crystal & space group & system & method & remark & result \\
\hline
H_i near the HfO$_{2}$/SiO$_{2}$/Si$_{0.5}$Ge$_{0.5}$(001) interface (Si$_{0.5}$Ge$_{0.5}$ strained to Si) & - & 0.3 Å into the Si0.5Ge0.5 from interface 1, the upper (001) face of Si0.5Ge0.5 against SiO2, bonded to 1 Ge + 1 Si at charge +1, bonded to 1 Si at charge -1 & TASK & one site in one model; shallow levels aren't counted; a lower state of another sort isn't counted & lowest-energy charge state with the Fermi level at the Si$_{0.5}$Ge$_{0.5}$ valence band edge 1 e; stable charge q at the Si$_{0.5}$Ge$_{0.5}$ conduction-band edge Fermi level position -1 e \\
adsorbed Mo(OH)Cl$_{4}$ + adsorbed H → adsorbed MoCl$_{4}$ + adsorbed H$_{2}$O on Si-terminated tetragonal MoSi$_{2}$(112) & - & - & harmonic transition-state theory on r2SCAN+rVV10//rev-vdW-DF2 & the same calculation in rev-vdW-DF2 missed its lab check on barriers; the surface itself rearranges; the saddle is only one stage's, and another may be higher; DFT didn't follow the whole path & log10 of the forward rate coefficient in s⁻¹ per surface site at 200 °C, for unit coverages of the reactants -5.2; log10 of the forward rate coefficient in s⁻¹ per surface site at 300 °C, for unit coverages of the reactants -2.0; log10 of the forward rate coefficient in s⁻¹ per surface site at 400 °C, for unit coverages of the reactants 0.3; log10(k$_{rev}$/s⁻¹) at 300 °C, per site at unit coverages 7.5 \\
a-Ga-Zn-O (cation ratio Ga:Zn = 1:1) & - & Ga atom (neighbours O at 1.81, 1.81, 1.84 and 1.92 Å; nearest metal Zn at 2.90 Å; 3.27 Å from the defect) at an O vacancy (charge +1; the missing O was bonded to 1 Ga and 2 Zn; nearest metals Ga at 1.6 Å, Zn at 1.6 Å, Zn at 2.5 Å, Ga at 3.3 Å and Ga at 3.3 Å) & DFT-r2SCAN & not checked against measurements; a learned potential made the glass; this method's Ga and In couplings were 30 to 70% too small in two measured radicals; the isotropic part lacks core polarization; this form is never the stable one in HSE06 & ⁶⁹Ga isotropic hyperfine coupling constant 33.4 MHz; ⁶⁹Ga principal hyperfine coupling (smallest in magnitude) 30.4 MHz; intermediate-magnitude ⁶⁹Ga A-tensor principal component 31.1 MHz; principal ⁶⁹Ga hyperfine coupling constant of largest magnitude 38.8 MHz \\
α-Si3N4 & P31c & interstitial Ag, in the growth that favours it most, with chemical potentials relative to the elements of 0 eV for Ag & r2SCAN with HSE06 band edges & a lower state may be missing; not checked against measurements & defect formation energy ΔH$_{D}$,q (q = +1, E$_{F}$ = E$_{V}$) -0.48 eV; defect formation energy ΔH$_{D}$,q (q = 0, E$_{F}$ = E$_{V}$) 4.41 eV; defect formation energy ΔH$_{D}$,q (q = -1, E$_{F}$ = E$_{V}$) 9.42 eV; defect formation energy ΔH$_{D}$,q (q = -2, E$_{F}$ = E$_{V}$) 15.41 eV; defect formation enthalpy with the Fermi energy at midgap 2.58 eV \\
W at the (221)[1-10] Σ9 STGB of fcc Cu & - & solute concentration per unit boundary area: 1.3 nm⁻² & DFT-r2SCAN & this method missed its lab check & segregation energy at the most stable site, relative to the most stable site in bulk Cu (negative = bound) -0.18 eV \\
4H-carborundum & - & $\mathrm{V_{C}}$–$\mathrm{B_{C}}$, 4H polytype, charge 0, spin 1/2, on the quasi-cubic site of C and the quasi-cubic site of C, about C1 symmetry, nucleus: Si with 3 C at 1.85 to 1.91 Å, with the most spin & PBEsol on HSE06 geometries & the isotropic part lacks core polarization & A$_{iso}$(²⁹Si) -174 MHz; silicon-29 dipolar hyperfine coupling constant (A∥ − A$_{iso}$)/2 -21.9 MHz \\
wurtzite AlN & P63mc & vacancy of Al next to interstitial H, charge -1, spin 1/2, about Cs symmetry, nucleus: N with 4 Al at 1.89 to 1.90 Å, 2.88 Å from the atom with the most spin & DFT-HSE06 & - & isotropic ¹⁴N hfcc 3.88 MHz; ¹⁴N anisotropic hyperfine constant b (A∥ = a + 2b) 2.20 MHz; Voronoi spin population of the atom 0.037 electrons; s-projected spin magnetization within the atom's PAW sphere 0.002 electrons; l = 1 component of the spin population in the atom's PAW sphere 0.028 electrons \\
pseudomorphic Zn on Mo(110) & - & 3 monolayers & r2SCAN+rVV10 & - & WF 4.58 eV; nearest-neighbor distance from the first layer to substrate Mo 2.69 Å; Bader charge q per atom, first atomic layer -0.07 e; top-layer spin magnetic moment per atom (Hirshfeld, absolute value) 0.00 Bohr magnetons \\
CH$_{3}$C(C)CHC(CH$_{3}$)CHO* → CH$_{3}$C(C)CC(CH$_{3}$)CHO* + H* on Ru(10-11) & - & - & harmonic transition-state theory on optB88-vdW//rev-vdW-DF2 & the same calculation in rev-vdW-DF2 missed its lab check on barriers & log10 of the forward rate constant in s⁻¹ at 200 °C 6.3; log10 of the forward rate constant in s⁻¹ at 300 °C 7.6; log10 of the forward rate constant in s⁻¹ at 400 °C 8.4; log10(k$_{rev}$/s⁻¹) at 300 °C, per site at unit coverages 5.0 \\
La + Hf system (two neutral atoms in free space) & - & spin treatment: unrestricted, state: lowest found & scalar-relativistic Hartree-Fock & unlike r2SCAN's & twice the total spin projection (2S_z) at 0.7 Å 3; twice the total spin projection (2S_z) at 0.8 Å 3; twice the total spin projection (2S_z) at 1.6 Å 5; twice the total spin projection (2S_z) at 1.8 Å 5; twice the total spin projection (2S_z) at 2.4 Å 5 \\
Q³ α-cristobalite SiO$_{2}$(101) surface (4.9 SiOH nm⁻²) & - & band of the Hf-H stretch of HfH bonded to five C, N and O (one mode per cell) at the reacting site after the step O-Hf(C5H5)(NMe2)2* → O-HfH(C5H5)(NMe2)* + MeN=CH2 (earlier: HfCp(NMe2)3 binds at O-H and loses NMe2 as HNMe2), cell area 1.6 nm² & r2SCAN+rVV10 & such values missed their lab check in r2SCAN+rVV10; the product may have lower forms & ν̃_harm 1558 cm⁻¹; anharmonic wavenumber ν̃_anh (Morse approximation) 1512 cm⁻¹; harmonic frequency with H replaced by D 1113 cm⁻¹ \\
bare Mo(110) & - & O atom (in C6H5CoO; bonded to C, and to 2 Mo of the surface) of the adsorbed product of the step CoCp(CO)2 → Co(C5H5)(CO)* + CO*, coverage 0.89 per nm² & r2SCAN ΔSCF on r2SCAN+rVV10 geometries & not checked against measurements; the product may have lower forms & core-level O 1s binding-energy shift (relative to O bonded to C in gaseous CoCp(CO)2, after adding the adsorbate-free surface's work function) -3.23 eV; initial-state part of the O 1s shift (relative to O bonded to C in gaseous CoCp(CO)2, after adding the adsorbate-free surface's work function) 0.05 eV; final-state (screening) part of the O 1s shift (relative to O bonded to C in gaseous CoCp(CO)2, after adding the adsorbate-free surface's work function) -3.28 eV \\
amorphous InGaZnO$_{4}$ generated with a cooling rate of 3 K/ps & - & Zn atom (bonded to 4 O at 1.90 to 2.08 Å), quenched, defect-free, sample ID 4 & r2SCAN with semicore states & such values missed their lab check; a learned potential made the glass & nuclear quadrupole coupling constant C_Q of ⁶⁷Zn 36.8 MHz \\
clean (110) surface of tungsten & - & reaction HfCp(OMe)3 → Hf(C5H5)(OMe)2* + OMe* (HfCp(OMe)3 = (cyclopentadienyl)trimethoxohafnium) at a full inhibitor layer of acetic acid (bound by AcOH → C2H3O2* + ½ H2; 7.4 per nm²), less one molecule per cell,, 1.48 nm² surface unit cell, gas-phase pressure of 10 Pa & transition-state theory on optB88-vdW//r2SCAN+rVV10 & not checked against measurements; from a constrained structure, not a true saddle; the final products' energy is unknown; the inhibitors move aside, over an unknown barrier; with estimated vibrations & common logarithm of the net per-site reaction rate in s⁻¹ at 150 °C, competition from other reactions ignored -44.7; common logarithm of the net per-site reaction rate in s⁻¹ at 250 °C, competition from other reactions ignored -37.4; common logarithm of the net per-site reaction rate in s⁻¹ at 350 °C, competition from other reactions ignored -32.4 \\
iridium(IV) oxide (IrO$_{2}$) & #136 & point defect $\mathrm{F_{i}}$, ground-state configuration, F adjacent to 2 Ir and 6 O & DFT-r2SCAN & - & Bader charge on F -0.57 e; volume of the F atom's Bader basin 8.3 Å3 \\
c-C(CH$_{2}$CH$_{3}$)(O)CHCCHCH/Rh(211) & - & - & RPBE//rev-vdW-DF2 & the same calculation in rev-vdW-DF2 missed its lab check & ΔE$_{f}$ (vs. CH$_{4}$(g), H$_{2}$O(g), H$_{2}$(g)) 9.38 eV \\